Calculated properties

P212121 KAs(001) on Fm-3m SrS(100) / r2SCAN+rVV10 / work of separation: 0.302 J/m² / shortest distance across: 2.99 Å / interface dipole: -0.534 eV
P6/mmm HfB2(10-11) on P6322 BaAl2O4(0001) / r2SCAN+rVV10 with HSE06 band edges (remark: this method failed a lab check: a barrier's change between two metals on one substrate) / electron barrier: 1.93 eV / hole barrier: 3.71 eV
P6/mmm YSi2(11-20) on Pm-3n W(111) / r2SCAN+rVV10 / work of separation: 4.24 J/m² / shortest distance across: 2.43 Å / contact potential: -0.638 eV
HfSiO$_4$(100)/Y$_2$Ge$_2$O$_7$(100) interface / r2SCAN+rVV10 / work of separation: 1.47 J/m² / shortest distance across: 1.88 Å / interface dipole: -0.177 eV
SrTl(110)/InGaP$_2$(100) [zincblende (110)] interface / r2SCAN+rVV10 (remark: this method failed a lab check: work of separation) / work of separation: 1.57 J/m²
rhombohedral Al$_2$O$_3$(01$\bar{1}$2)/SrCaSi(100) interface, fit 2 / r2SCAN+rVV10 / work of separation: 1.03 J/m² / shortest distance across: 2.41 Å / interface dipole: 1.08 eV
a-Al$_{0.7}$Sn$_{0.3}$O$_{1.65}$/GaN stack / dielectric-dependent PBE0 (remark: a learned potential made the glass) / calculated insulator gap: 5.10 eV
P63/mmc Ti(10-11) on C2/c ZrMo2O8(001), fit 2 / r2SCAN+rVV10 with HSE06 band edges (remark: this method failed a lab check: a barrier's change between two metals on one substrate) / electron barrier: 0.337 eV / hole barrier: 3.99 eV
Rb$_2$O(111)/KLaS$_2$(0001) interface / r2SCAN+rVV10 / work of separation: 0.708 J/m² / shortest distance across: 2.53 Å / interface dipole: 0.744 eV
CaZn$_2$P$_2$(10$\bar{1}$1) with a RbN$_3$(100) overlayer / r2SCAN+rVV10 with HSE06 band edges / valence offset (film less substrate): -3.48 eV / conduction offset (film less substrate): 0.580 eV
Tm$_2$O$_2$S(0001) with a hexagonal BN(0001) overlayer / r2SCAN+rVV10 with HSE06 band edges (remark: 4f levels left out) / valence offset (film less substrate): -0.846 eV / conduction offset (film less substrate): 0.539 eV
Mo(110)/BaSb$_2$O$_6$(10$\bar{1}$1) interface / r2SCAN+rVV10 (remark: this method failed a lab check: work of separation) / work of separation: 2.64 J/m²
Ta in Cu at 400 K / DFT (r2SCAN) / free energy of segregation to grain boundaries: -0.627 eV / segregation energy at the deepest site: -0.716 eV / volume added per dissolved atom: 7.86 Å³
Bi(0001)/1L HfSe$_2$ contact / r2SCAN+rVV10 with HSE06 band edges (remark: this method failed a lab check: a barrier's change between two contacts, against spectra) / electron barrier: 0.191 eV / hole barrier: 0.946 eV
In(001)/Cu$_2$ZnSiTe$_4$(001) interface / r2SCAN+rVV10 / shortest distance across: 2.61 Å / interface dipole: -0.140 eV
1L-WTeSe/1L-Mo$_x$W$_{1-x}$S$_2$ (x = 0.25) / r2SCAN+rVV10 with HSE06 band edges / electron barrier from the lower sheet into the upper: 0.0113 eV